Simulation summary

Compound; System; Method; Result
[Ni(C4H4O5)(H2O)5](aq); "octahedral, triplet, ligand bound by 1 carboxyl O, protonated at alcohol O; ligand, in any protonation state: L-malate"; ωB97M-V/SMD//B3LYP-D4 with no outer waters; "HOMO energy level (E_HOMO) -9.782 eV; lowest unoccupied molecular orbital (LUMO) energy (state may be diffuse) 0.585 eV; implicit solvation energy -241.8 kJ/mol; dipole moment 20.01 D"
[Ni(C3H4N2)(H2O)5]2+ in water; "octahedral, triplet, ligand bound by 1 ring N, protonated at ring N; ligand, in any protonation state: imidazole"; ωB97M-V/SMD//B3LYP-D4 with no outer waters; "HOMO energy level (E_HOMO) -9.342 eV; lowest unoccupied molecular orbital (LUMO) energy (state may be diffuse) 0.443 eV; implicit solvation energy -821.0 kJ/mol; electric dipole moment with respect to the center of mass 2.08 D"
[Si(H3SiO4)2(OH)2](aq); "tetrahedral, singlet, ligand bound by 2 O, protonated at O ×6; ligand, in any protonation state: silicate"; ωB97M-V/SMD//B3LYP-D4 with no outer waters; "HOMO energy level (E_HOMO) -11.533 eV; lowest unoccupied molecular orbital (LUMO) energy (state may be diffuse) 0.442 eV; implicit solvation energy -127.4 kJ/mol; dipole moment 3.03 D"
NH3 in water; singlet; ωB97M-V/SMD//B3LYP-D4 with no outer waters; "HOMO energy level (E_HOMO) -10.225 eV; lowest unoccupied molecular orbital (LUMO) energy (state may be diffuse) 1.528 eV; implicit solvation energy -13.8 kJ/mol; dipole moment 2.06 D"
[Ni(C6H15NO3)(H2O)2]2+ in water; "octahedral, triplet, ligand bound by 3 alcohol OH and 1 amine N, protonated at coordinated alcohol O ×3; ligand, in any protonation state: triethanolamine"; ωB97M-V/SMD//B3LYP-D4 with no outer waters; "HOMO energy level (E_HOMO) -9.764 eV; lowest unoccupied molecular orbital (LUMO) energy (state may be diffuse) 0.533 eV; implicit solvation energy -794.4 kJ/mol; electric dipole moment with respect to the center of mass 3.85 D"
[WO2(C2H4NO2)(OH)(H2O)](aq); "distorted octahedral, singlet, ligand bound by 1 O on N and 1 carbonyl O, protonated at amide N; ligand, in any protonation state: acetohydroxamate"; ωB97M-V/SMD//B3LYP-D4 with no outer waters; "HOMO energy level (E_HOMO) -9.612 eV; lowest unoccupied molecular orbital (LUMO) energy (state may be diffuse) 0.769 eV; implicit solvation energy -158.9 kJ/mol; dipole moment 16.06 D"
aqueous [Sn(C2O4)(OH)4]²⁻; "octahedral, singlet, ligand bound by 2 carboxyl O; ligand, in any protonation state: oxalate"; ωB97M-V/SMD//B3LYP-D4 with no outer waters; "HOMO energy level (E_HOMO) -9.891 eV; lowest unoccupied molecular orbital (LUMO) energy (state may be diffuse) 0.574 eV; implicit solvation energy -807.8 kJ/mol; electric dipole moment with respect to the center of mass 10.36 D"
[FeF2(OH)(H2O)3](aq); distorted octahedral, sextet; ωB97M-V/SMD//B3LYP-D4 with no outer waters; "HOMO energy level (E_HOMO) -10.513 eV; lowest unoccupied molecular orbital (LUMO) energy (state may be diffuse) -0.364 eV; implicit solvation energy -229.4 kJ/mol; dipole moment 16.85 D"
[Mn(NH2OH)2(H2O)4]2+ in water; "octahedral, sextet, ligand bound by 1 O on N and 1 amine N, protonated at O on N and amine N; ligand, in any protonation state: hydroxylamine"; ωB97M-V/SMD//B3LYP-D4 with no outer waters; "HOMO energy level (E_HOMO) -9.154 eV; lowest unoccupied molecular orbital (LUMO) energy (state may be diffuse) 0.377 eV; implicit solvation energy -886.5 kJ/mol; electric dipole moment with respect to the center of mass 11.65 D"
C5H9NO2 in water; "singlet, protonated at amine N; ligand, in any protonation state: L-prolinate"; ωB97M-V/SMD//B3LYP-D4 with no outer waters; "HOMO energy level (E_HOMO) -9.943 eV; lowest unoccupied molecular orbital (LUMO) energy (state may be diffuse) 1.042 eV; implicit solvation energy -148.9 kJ/mol; dipole moment 14.95 D"
[B(C4H4O6)(OH)](aq); "trigonal planar, singlet, ligand bound by 2 alcohol O, protonated at carboxyl O ×2; ligand, in any protonation state: L-tartrate"; ωB97M-V/SMD//B3LYP-D4 with no outer waters; "HOMO energy level (E_HOMO) -10.617 eV; lowest unoccupied molecular orbital (LUMO) energy (state may be diffuse) 0.651 eV; implicit solvation energy -95.3 kJ/mol; dipole moment 6.22 D"
Sn(C2H3O2)(OH)5²⁻ (aq); "octahedral, singlet, ligand bound by 1 carboxyl O; ligand, in any protonation state: acetate"; ωB97M-V/SMD//B3LYP-D4 with no outer waters; "HOMO energy level (E_HOMO) -9.887 eV; lowest unoccupied molecular orbital (LUMO) energy (state may be diffuse) 0.633 eV; implicit solvation energy -881.9 kJ/mol; electric dipole moment with respect to the center of mass 7.51 D"
[Ru(C3H3NS)(H2O)5]³⁺(aq); "octahedral, doublet, ligand bound by 1 ring N; ligand, in any protonation state: thiazole"; ωB97M-V/SMD//B3LYP-D4 with no outer waters; "HOMO energy level (E_HOMO) -10.226 eV; lowest unoccupied molecular orbital (LUMO) energy (state may be diffuse) -2.012 eV; implicit solvation energy -1814.2 kJ/mol; electric dipole moment with respect to the center of mass 15.50 D"
GeF3(OH)3²⁻ (aq); octahedral, singlet; ωB97M-V/SMD//B3LYP-D4 with no outer waters; "HOMO energy level (E_HOMO) -10.192 eV; lowest unoccupied molecular orbital (LUMO) energy (state may be diffuse) 0.874 eV; implicit solvation energy -917.7 kJ/mol; electric dipole moment with respect to the center of mass 3.84 D"
aqueous CO3²⁻ ion; "singlet; ligand, in any protonation state: carbonate"; ωB97M-V/SMD//B3LYP-D4 with no outer waters; "HOMO energy level (E_HOMO) -8.103 eV; lowest unoccupied molecular orbital (LUMO) energy (state may be diffuse) 1.216 eV; implicit solvation energy -1076.3 kJ/mol; electric dipole moment with respect to the center of mass 0.00 D"
PbCl3⁻ (aq); trigonal pyramidal, singlet; ωB97M-V/SMD//B3LYP-D4 with no outer waters; "HOMO energy level (E_HOMO) -9.040 eV; lowest unoccupied molecular orbital (LUMO) energy (state may be diffuse) 0.753 eV; implicit solvation energy -237.1 kJ/mol; electric dipole moment with respect to the center of mass 11.16 D"
[Sc(C2O4)(H2O)5]⁺(aq); "capped trigonal prismatic, singlet, ligand bound by 2 carboxyl O; ligand, in any protonation state: oxalate"; ωB97M-V/SMD//B3LYP-D4 with no outer waters; "HOMO energy level (E_HOMO) -9.988 eV; lowest unoccupied molecular orbital (LUMO) energy (state may be diffuse) 0.405 eV; implicit solvation energy -565.3 kJ/mol; electric dipole moment with respect to the center of mass 32.53 D"
[Ru(C4H5O6)(H2O)4]2+ in water; "octahedral, doublet, ligand bound by 1 alcohol O and 1 carboxyl O, protonated at alcohol O and carboxyl O ×2; ligand, in any protonation state: L-tartrate"; ωB97M-V/SMD//B3LYP-D4 with no outer waters; "HOMO energy level (E_HOMO) -9.826 eV; lowest unoccupied molecular orbital (LUMO) energy (state may be diffuse) -1.007 eV; implicit solvation energy -889.6 kJ/mol; electric dipole moment with respect to the center of mass 11.00 D"
[MoOF4(H2O)](aq); distorted octahedral, singlet; ωB97M-V/SMD//B3LYP-D4 with no outer waters; "HOMO energy level (E_HOMO) -12.691 eV; lowest unoccupied molecular orbital (LUMO) energy (state may be diffuse) -2.172 eV; implicit solvation energy -49.1 kJ/mol; dipole moment 4.85 D"
aqueous C4H4NO2⁻; "singlet; ligand, in any protonation state: succinimidate"; ωB97M-V/SMD//B3LYP-D4 with no outer waters; "HOMO energy level (E_HOMO) -9.296 eV; lowest unoccupied molecular orbital (LUMO) energy (state may be diffuse) 1.234 eV; implicit solvation energy -280.3 kJ/mol; electric dipole moment with respect to the center of mass 8.16 D"
[TiCl2(H2O)4]2+ in water; octahedral, singlet; ωB97M-V/SMD//B3LYP-D4 with no outer waters; "HOMO energy level (E_HOMO) -11.559 eV; lowest unoccupied molecular orbital (LUMO) energy (state may be diffuse) -2.320 eV; implicit solvation energy -993.5 kJ/mol; electric dipole moment with respect to the center of mass 17.76 D"
[Hg(NH2OH)(H2O)5]2+ in water; "distorted octahedral, singlet, ligand bound by 1 amine N, protonated at O on N; ligand, in any protonation state: hydroxylamine"; ωB97M-V/SMD//B3LYP-D4 with no outer waters; "HOMO energy level (E_HOMO) -10.716 eV; lowest unoccupied molecular orbital (LUMO) energy (state may be diffuse) -0.246 eV; implicit solvation energy -893.9 kJ/mol; electric dipole moment with respect to the center of mass 5.51 D"
aqueous [Pb(C3H2O4)(H2O)3]; "distorted seesaw, singlet, ligand bound by 1 carboxyl O; ligand, in any protonation state: malonate"; ωB97M-V/SMD//B3LYP-D4 with no outer waters; "HOMO energy level (E_HOMO) -9.754 eV; lowest unoccupied molecular orbital (LUMO) energy (state may be diffuse) 0.634 eV; implicit solvation energy -239.1 kJ/mol; dipole moment 19.67 D"
[In(C6H4NO2)(H2O)4]2+ in water; "octahedral, singlet, ligand bound by 1 carboxyl O and 1 ring N; ligand, in any protonation state: picolinate"; ωB97M-V/SMD//B3LYP-D4 with no outer waters; "HOMO energy level (E_HOMO) -10.305 eV; lowest unoccupied molecular orbital (LUMO) energy (state may be diffuse) -0.141 eV; implicit solvation energy -1009.1 kJ/mol; electric dipole moment with respect to the center of mass 24.43 D"